First-principles data

HSE06 predicts that cubic RbCaCl3 (remark: without LO-TO splitting) has a highest phonon wavenumber at q = 0 (without LO–TO splitting) of 265 1/cm.

LAK gives Al3N2P in I-4m2 a calculated minimum direct band gap of 1.337 eV.

PET-OMat-S (machine-learned potential) predicts that Ti3Pt2NiGa3 in P-62m has a compression modulus of 145 GPa.

HSE06 predicts that BaMgAl3 in I-4m2 has an elastic stiffness c33 of 91.50 GPa, an elastic stiffness c44 of 49.06 GPa, a νH of 0.186, an aggregate compressional wave velocity VP of 5.518 km s⁻¹, an isotropic aggregate VS of 3.426 km s⁻¹ and an elastic Debye temperature θD of 384.3 K.

HSE06 gives Cd4SSe2Te in R3m a calculated bandgap of 0.8 eV.

PBEsol gives Al3P2As in Cm a compression modulus of 82 GPa.

PBEsol gives AlBN2 in P3m1 (+1% equibiaxial strain in (0001), other strain components zero) a strain-induced change in total energy of 2.911 meV/atom and an average in-plane normal stress (+ tensile, − compressive) of 5.689 GPa.

r2SCAN+rVV10 predicts that Ir5Ni in P4/mmm has a calculated bandgap of 0.0 eV.

vdW-DF-C09 gives CuNiGe3O8 in Cm (-1.5% equibiaxial strain in (100)) a maximum spin magnetic moment on a single atom of 1.540 μ_B.

LDA+SOC predicts that MgSiPAs in I212121 has a calculated bandgap of 1.1 eV.

HSE06+D3(BJ) gives Pt3TeS3Se2 in Cm an average volume per atom of 18 Å3/atom.

PBEsol gives RbAgC2 in P4/mmm (lattice parameters set to KAgC2 values) a calculated minimum direct band gap of 2.357 eV.

r2SCAN gives Ni5Pb in Cmmm (remark: doubtful: the result may have an error that comes from the set-up or the analysis) a lowest zone-center optical phonon frequency (negative if imaginary) of -386.4 1/cm.

r2SCAN+rVV10 predicts that BaAuZnIn in R3m has a near-Fermi-level density of states (DOS, window half-width ≈ 0.2 eV) of 0.742 states/eV per atom and a mean Fermi speed of 3.962 10⁵ m/s.

PBEsol gives CsYS2 in P63/mmc an average volume per atom of 28 Å3/atom.

r2SCAN gives TaWMoN3 in R3 a room-temperature resistivity of 34 μΩ-cm.

PBEsol gives LaRh3Ga2 in P6/mmm a direction-averaged Drude plasma frequency of 5.327 eV, an unscreened plasma energy in the basal plane of 3.550 eV, a Drude plasma energy ħω_p along the c axis of 7.740 eV, a bulk resistivity × MFP, directional mean of 10.87 10⁻¹⁶ Ω m², a (ρλ)_ab of 20.73 10⁻¹⁶ Ω m² and a ρλ along the c-axis of 5.573 10⁻¹⁶ Ω m².

HSE06 predicts that Ba2Te2SeS in P1 (+1.2% biaxial strain in the (001) plane) has a lowest zone-center optical phonon frequency (negative if imaginary) of 32.74 1/cm.

LDA gives Ta7W in Cmmm a near-Fermi-level density of states (DOS, window half-width ≈ 0.2 eV) of 1.125 states/eV per atom.

r2SCAN+D3(BJ) predicts that W2SnS3Se3 in Cm (+0.8% equibiaxial strain in (001)) has a strain-induced change in total energy of 1.557 meV/atom and an average in-plane normal stress (+ tensile, − compressive) of 1.462 GPa.

PBEsol gives YErC4 in Cmmm (on the lattice of LaYC4) a near-Fermi-level density of states (DOS, window half-width ≈ 0.2 eV) of 1.324 states/eV per atom, an electron spin polarization in an energy window around EF of -81.64 % and a maximum spin magnetic moment on a single atom of 2.463 μ_B.

r2SCAN+SOC gives KCaBiI6 in P312 an average volume per atom of 47 Å3/atom.

MACE-MPA-0 (machine-learned potential) predicts that YZrNi4Ga2 in P-6m2 has an elastic stiffness c44 of 52.93 GPa, a νH of 0.294, an aggregate compressional wave velocity VP of 5.081 km s⁻¹, an isotropic aggregate VS of 2.743 km s⁻¹ and an elastic Debye temperature θD of 364.8 K.

SCAN+rVV10 gives Ba2CaSe3 in P-3m1 an electron band mass of 0.41 mₑ.

PBEsol predicts that AgCuHfSe3 in Cmcm has a crystallographic density Dx of 8.222 g/cm³, an avg. NN distance rNN of 2.537 Å, a cell parameter a of 3.742 Å, a length of lattice vector b of 12.74 Å, a c-axis lattice parameter of 9.942 Å and a ⟨d⟩ from the Ag site to its 12 NNs of 3.147 Å.

PBEsol gives TiMoZn4 in P4/mmm a room-temperature resistivity of 19 μΩ-cm.

SevenNet-l3i5 (machine-learned potential) predicts that SmIrPt in Imma has a compression modulus of 172 GPa.

HSE12s predicts that Ca2ZrSnN4 in P2/m has an isotropic aggregate VS of 4.638 km s⁻¹ and an elastic Debye temperature θD of 649.7 K.

LAK gives MgSc2In in P4/mmm a near-Fermi-level density of states (DOS, window half-width ≈ 0.2 eV) of 0.747 states/eV per atom and a mean Fermi speed of 3.050 10⁵ m/s.

HSE06 predicts that Ba3Y in P-6m2 has an E_f of 0.2 eV atom⁻¹.

TASK predicts that SrZrO3 in Pnma (+6.75% shear strain between [010] and [100]) has a calculated bandgap of 4.8 eV.

r2SCAN predicts that MgHg2Zn2S5 in I-4m2 (remark: without LO-TO splitting) has a highest phonon wavenumber at q = 0 (without LO–TO splitting) of 382 1/cm.